Simulation summary

reaction BaCl$_{2}$(g) + e⁻ → BaCl⁺(g) + Cl⁻(g) + e⁻ by CCSD(T)//ωB97X-D3(BJ) (remark: not checked against measurements) → thermochemical threshold energy at 0 K 6.41 eV
gas-phase dissociative ionization e⁻ + AlMe2F → AlMe2⁺ + F + 2 e⁻ by B2GP-PLYP-D3(BJ)//ωB97X-D3(BJ) (remark: not checked against measurements) → thermochemical threshold energy at 0 K 12.99 eV